Calculated properties

LDA predicts that a two-dimensional crystal of scandium(III) telluride has an electron affinity of 5.0 eV.

LDA predicts that a sheet of GeBi2STe3 (+4.5% uniaxial strain in its plane, at right angles to a shortest lattice vector, other dimensions held) (remark: doubtful) has an electron affinity of 5.5 eV.

GGA-PBE predicts that a sheet of SnBiSbTe4 has an electron affinity of 4.4 eV.

GGA-PBEsol predicts that a two-dimensional crystal of ZrSSe (using the SnSSe cell parameters) has an electron affinity of 5.2 eV.

HSE06@PBE predicts that a two-dimensional crystal of SnPbSSe (in-plane εxx = εyy = -0.75%) (remark: doubtful) has an electron affinity of 3.2 eV.

GGA-PBE predicts that a two-dimensional crystal of chromium silicon telluride (in-plane εxx = εyy = +2%) has an electron affinity of 4.5 eV.

HSE06@PBE predicts that a two-dimensional crystal of ordered MoTe1.5S0.5 (in-plane εxx = εyy = +2.4%) (remark: doubtful) has an electron affinity of 3.7 eV.

LDA gives a two-dimensional crystal of ordered In0.5Ga0.5Te (remark: doubtful) an electron affinity of 4.2 eV.

LDA gives a two-dimensional crystal of chromium(III) chloride (using the CrBr3 cell parameters) an electron affinity of 5.7 eV.

r2SCAN+rVV10 predicts that a sheet of GeSb2SeTe3 (remark: doubtful) has an electron affinity of 5.2 eV.

PBE0@PBE gives a two-dimensional crystal of ordered In0.5Ga0.5S (remark: doubtful) an electron affinity of 3.8 eV.

GGA-PBE predicts that a two-dimensional crystal of ordered MoS1.5Se0.5 (uniaxially strained by -1.5% along a shortest lattice vector) (remark: doubtful) has an electron affinity of 3.9 eV.

RPBE gives a two-dimensional crystal of CaCdCl4 (uniaxial strain εyy = +3%, y in-plane and ⊥ shortest lattice vector) an electron affinity of 4.1 eV.

HSE06+D3(BJ) gives a two-dimensional crystal of arsenic selenide (uniaxially strained by -2.4% along a shortest lattice vector) an electron affinity of 3.8 eV.

r²SCAN predicts that a sheet of SbI3 (+1.6% biaxial strain in its plane) has an electron affinity of 4.0 eV.

GGA-PBE gives a two-dimensional crystal of cadmium chloride (uniaxial strain εyy = +2%, y in-plane and ⊥ shortest lattice vector) an electron affinity of 4.2 eV.

revPBE+D3 gives a sheet of CdBi2Se4 an electron affinity of 4.9 eV.

HSE gives a two-dimensional crystal of BiSbSTe2 (in-plane εxx = εyy = +1%) an electron affinity of 4.5 eV.

HSE03 gives a two-dimensional crystal of tin monoselenide an electron affinity of 3.3 eV.

GGA-PBE gives a two-dimensional crystal of molybdenum diselenide (uniaxial strain εyy = +1.2%, y in-plane and ⊥ shortest lattice vector) an electron affinity of 3.9 eV.

HSE predicts that a two-dimensional crystal of Sn3S2Te3Se (remark: doubtful) has an electron affinity of 5.2 eV.

HSE06@PBE gives a two-dimensional crystal of BiSbTe3 an electron affinity of 4.3 eV.

LDA gives a two-dimensional crystal of Bi2Se2Te (in-plane εxx = εyy = -0.8%) an electron affinity of 4.9 eV.

r²SCAN predicts that a two-dimensional crystal of ordered GeS0.5Se0.5 has an electron affinity of 3.2 eV.